| Compound | System | Theory | Remark | Chain tilt with respect to the substrate normal [deg] |
|---|---|---|---|---|
| bare rutile TiO2(110) | ordered monolayer of the phosphonic acid C12H27O3P (R-PO(OH)2 → RPO3H* + H*, R = dodecyl, H* on a surface anion), molecular coverage 2.61 nm⁻², 1 per periodic cell | rev-vdW-DF2 | this kind of calculation missed its lab check; sensitive to the slab's thickness; such tilts were far too large | 63 |
| Cu(111) (clean surface) | ordered monolayer of the phosphonic acid C8H19O3P (R-PO(OH)2 → RPO3H* + ½ H2, R = octyl), molecular coverage 3.64 nm⁻², 1 per periodic cell | rev-vdW-DF2 | this kind of calculation missed its lab check; such tilts were far too large | 53 |
| Mo(110) (clean surface) | ordered monolayer of the amine C12H27N (R-NH2 → RNH2*, R = dodecyl), molecular coverage 3.58 nm⁻², 1 per periodic cell | rev-vdW-DF2 | this kind of calculation missed its lab check; such tilts were far too large | 51 |
| clean monoclinic ZrO2(-111) | ordered monolayer of the alcohol C18H38O (R-OH → RO* + H*, R = octadecyl, H* on a surface anion), molecular coverage 2.25 nm⁻², 1 per periodic cell | rev-vdW-DF2 | this kind of calculation missed its lab check; such tilts were far too large | 66 |
| Ru(0001) (clean surface) | ordered monolayer of the thiol C12H23F3S (R-SH → RS* + ½ H2, R = 12,12,12-trifluorododecyl), molecular coverage 3.17 nm⁻², 1 per periodic cell | rev-vdW-DF2 | this kind of calculation missed its lab check; such tilts were far too large | 56 |
| W(110) (clean surface) | ordered monolayer of the phosphonic acid C4H11O3P (R-PO(OH)2 → RPO3* + H2, R = butyl), molecular coverage 3.54 nm⁻², 1 per periodic cell | rev-vdW-DF2 | this kind of calculation missed its lab check; such tilts were far too large | 69 |
| bare (100)-oriented TiN surface | ordered monolayer of the phosphonic acid C12H27O3P (R-PO(OH)2 → RPO3* + H2, R = dodecyl), molecular coverage 3.74 nm⁻², 1 per periodic cell | rev-vdW-DF2 | this kind of calculation missed its lab check; such tilts were far too large | 47 |
| Co(0001) (clean surface) | ordered monolayer of the carboxylic acid C13H26O2 (R-COOH → RCOO* + ½ H2, R = dodecyl), molecular coverage 3.81 nm⁻², 1 per periodic cell | rev-vdW-DF2 | this kind of calculation missed its lab check; such tilts were far too large | 46 |
| clean monoclinic HfO2(-111) | ordered monolayer of the phosphonic acid C11H25O3P (R-PO(OH)2 → RPO3H* + H*, R = undecyl, H* on a surface anion), molecular coverage 2.29 nm⁻², 1 per periodic cell | rev-vdW-DF2 | this kind of calculation missed its lab check; such tilts were far too large; protons moved, so the layer isn't quite the equation's product | 67 |
| clean monoclinic WO3(001) | ordered monolayer of the phosphonic acid C6H7O3P (R-PO(OH)2 → RPO3H* + H*, R = phenyl, H* on a surface anion), molecular coverage 1.84 nm⁻², 1 per periodic cell | rev-vdW-DF2 | this kind of calculation missed its lab check; such tilts were far too large; protons moved, so the layer isn't quite the equation's product | 65 |
| Pt(111) (clean surface) | ordered monolayer of the thiol C18H38S (R-SH → RS* + ½ H2, R = octadecyl), molecular coverage 3.75 nm⁻², 1 per periodic cell | rev-vdW-DF2 | this kind of calculation missed its lab check; such tilts were far too large | 48 |
| hydroxylated α-cristobalite SiO2(101) with 4.9 OH/nm² as single silanols | ordered monolayer of the silanetriol C11H26O3Si (O-H* + R-Si(OH)3 → O-Si(OH)2R* + H2O, R = undecyl), molecular coverage 2.45 nm⁻², 1 per periodic cell | rev-vdW-DF2 | this kind of calculation missed its lab check; such tilts were far too large; the silanes aren't cross-linked | 62 |